Computed values

Q: What does r2SCAN give for H_i in a stack of amorphous Al₂O₃ between Mo(110) electrodes at 6.2 excess O per square nanometre (1.1 Å from the electrode's outer plane at interface 1, 8.9×10¹³ per cm²) (remark: one site in one model; only its sign was checked against measurements)?
A: The electron injection barrier shift (positive = EWF increase) is 0.02 eV.

Task: estimate the PBEsol result for interstitial H in a stack of amorphous HfO2 between Ru(0001) electrodes (3.2 Å inside the electrode from interface 1, 10.5×10¹³ per cm²) (remark: one site in one model; only its sign was checked against measurements).
Answer: electron injection barrier shift (positive = EWF increase) 0.00 eV

Task: estimate the r2SCAN result for F_O in a stack of (010)-oriented m-HfO₂ between (001)-oriented TiN electrodes with an O excess of 7.5 nm⁻² (1.6 Å from the electrode's outer plane at interface 1, at a site bonded to 1 Hf + 1 Ti, 9.4×10¹³ per cm²) (remark: one site in one model; only its sign was checked against measurements).
Answer: electron injection barrier shift (positive = EWF increase) -0.08 eV

Q: What does r2SCAN give for Mg replacing Zr in the TiN(001)/m-ZrO₂(010)/TiN(001) stack with 5.5 additional O per square nanometre (3.2 Å from the electrode's outer plane at interface 1, in the monoclinic ZrO2, at a site bonded to 7 O, 9.2×10¹³ per cm²) (remark: one site in one model; only its sign was checked against measurements)?
A: The electron injection barrier shift (positive = EWF increase) is 0.20 eV.

Q: What does HSE06 give for an O vacancy in a stack of amorphous HfO2 between TaN(001) electrodes (2.1 Å from the electrode's outer plane at interface 1, at a site bonded to 3 Hf + 1 Ta, 8.0×10¹³ per cm²) (remark: one site in one model; only its sign was checked against measurements)?
A: The electron injection barrier shift (positive = EWF increase) is 0.07 eV.

Task: estimate the HSE06 result for O on N's site in a stack of orthorhombic Hf0.5Zr0.5O2 between TiN(111) electrodes with 5.6 more O per nm² (1.1 Å inside the electrode from interface 1, at a site bonded to 6 Ti, 6.3×10¹³ per cm²) (remark: one site in one model; run without spin; only its sign was checked against measurements).
Answer: electron injection barrier shift (positive = EWF increase) -0.01 eV

Q: What does r2SCAN give for Nb on Si's site in a stack of amorphous SiO2 between Mo(110) electrodes with 1.8 more O per nm² (2.6 Å from the electrode's outer plane at interface 1, at a site bonded to 4 O, 8.9×10¹³ per cm²) (remark: one site in one model; includes a wider rearrangement of the stack; only its sign was checked against measurements)?
A: The electron injection barrier shift (positive = EWF increase) is 0.17 eV.

Task: estimate the PBEsol result for La_Ta in the TaN(001)/a-Al₂O₃/TaN(001) stack with 4.8 excess O per nm² (0.8 Å from the electrode's outer plane at interface 1, at a site bonded to 5 N + 1 O, 8.0×10¹³ per cm²) (remark: one site in one model; includes a wider rearrangement of the stack; only its sign was checked against measurements).
Answer: electron injection barrier shift (positive = EWF increase) -0.10 eV

Q: What does PBEsol give for an O vacancy in a stack of amorphous SiO2 between W(110) electrodes with 1.8 more O per nm² (1.7 Å from the electrode's outer plane at interface 2, at a site bonded to 1 Si + 2 W, 8.8×10¹³ per cm²) (remark: one site in one model; includes a wider rearrangement of the stack; only its sign was checked against measurements)?
A: The electron injection barrier shift (positive = EWF increase) is 0.09 eV.

Q: What does PBEsol give for an N vacancy in a stack of amorphous SiO₂ sandwiched between TaN(001) electrodes, with an excess of 4.0 O per nm² (in the electrode's outer plane at interface 1, at a site bonded to 5 Ta, 8.0×10¹³ per cm²) (remark: one site in one model; only its sign was checked against measurements)?
A: The electron injection barrier shift (positive = EWF increase) is -0.01 eV.

Q: What does HSE06 give for interstitial H in a stack of amorphous HfO2 between Ti3AlC(001) electrodes (4.0 Å inside the electrode from interface 1, 7.2×10¹³ per cm²) (remark: one site in one model; run without spin; only its sign was checked against measurements)?
A: The electron injection barrier shift (positive = EWF increase) is 0.02 eV.

Q: What does LAK give for F on O's site in a stack of amorphous HfO2 and amorphous SiO2 between TiN(001) electrodes with 1.7 more O per nm² (2.1 Å from the electrode's outer plane at interface 2 (with the amorphous SiO2), at a site bonded to 1 Si + 1 Ti, 8.6×10¹³ per cm²) (remark: one site in one model; only its sign was checked against measurements)?
A: The electron injection barrier shift (positive = EWF increase) is -0.26 eV.

Task: estimate the HSE06 result for interstitial O in a stack of monoclinic HfO2(010) between Mo(110) electrodes with 5.6 more O per nm² (3.3 Å inside the electrode from interface 1, 9.4×10¹³ per cm²) (remark: one site in one model; only its sign was checked against measurements).
Answer: electron injection barrier shift (positive = EWF increase) 0.01 eV

Q: What does HSE06 give for substitutional O at the N site in an amorphous Al₂O₃ stack between TiN(001) electrodes with 5.2 extra O/nm² (4.3 Å inside the electrode from interface 1, at a site bonded to 6 Ti, 8.6×10¹³ per cm²) (remark: one site in one model; only its sign was checked against measurements)?
A: The electron injection barrier shift (positive = EWF increase) is -0.05 eV.

Task: estimate the r2SCAN result for N substituting for O in an orthorhombic Hf₀.₅Zr₀.₅O₂ capacitor with W(001) electrodes (1.9 Å from the electrode's outer plane at interface 1, at a site bonded to 2 Hf + 1 W, 7.5×10¹³ per cm²) (remark: one site in one model; only its sign was checked against measurements).
Answer: electron injection barrier shift (positive = EWF increase) 0.07 eV

Q: What does LAK give for oxygen vacancy in Pt(111)/amorphous ZrO₂/Pt(111) capacitor stack (2.1 Å from the electrode's outer plane at interface 2, at a site bonded to 1 Pt + 3 Zr, 9.9×10¹³ per cm²) (remark: one site in one model; includes a wider rearrangement of the stack; run without spin; only its sign was checked against measurements)?
A: The electron injection barrier shift (positive = EWF increase) is -0.15 eV.

Q: What does HSE06 give for an O vacancy in an W(110)/amorphous HfO₂/W(110) stack with 6.2 more O per nm² (1.5 Å from the electrode's outer plane at interface 1, at a site bonded to 1 Hf + 2 W, 8.8×10¹³ per cm²) (remark: one site in one model; only its sign was checked against measurements)?
A: The electron injection barrier shift (positive = EWF increase) is -0.03 eV.

Task: estimate the r2SCAN result for interstitial H in a stack of amorphous SiO₂ between TiN(001) electrodes with 1.7 extra O per nm² (3.2 Å inside the electrode from interface 1, 8.6×10¹³ per cm²) (remark: one site in one model; only its sign was checked against measurements).
Answer: electron injection barrier shift (positive = EWF increase) 0.00 eV